{"compound": "C40 CrSi2", "space_group": "P6222", "system": "Te substituting for Si, 1 in 18", "method": "r2SCAN", "lattice constant a [Å]": 4.422, "lattice constant c [Å]": 6.415, "mean distance from the doped site to its 10 nearest neighbours [Å]": 2.622, "change in volume per atom [%]": 4.277}
{"compound": "Cs2LiTlCl6", "space_group": "Fm-3m", "method": "r2SCAN", "lattice constant a [Å]": 10.43}
{"compound": "Mg2 Sc1 Y3", "system": "(101) film, ~14 Å thick ({301} of the parent tetragonal lattice)", "method": "PBEsol", "lattice constant a [Å]": 3.627, "lattice constant b [Å]": 12.80, "mean distance to the nearest neighbour [Å]": 3.233, "height between the outermost atoms [Å]": 12.35}
{"compound": "K2NiBr5", "space_group": "P4/mmm", "system": "Se substituting for Br (5-fold site), 1 in 20", "method": "r2SCAN", "remark": "doubtful", "lattice constant a [Å]": 7.141, "lattice constant c [Å]": 5.050}